First-principles data

[ωB97M-V//ωB97X-D3(BJ)] fragmentation pathway [WO2S]⁺ → WO2 + [S]⁺ (gas phase) (remark: not checked against measurements; spin-contaminated): dissociation energy at 0 K = 5.10 eV
[ωB97M-V//ωB97X-D3(BJ)] Cl loss from WF2Cl2⁺ to give WF2Cl⁺ in the gas phase (remark: not checked against measurements; a ground state's spin is unsure): dissociation energy at 0 K = 3.84 eV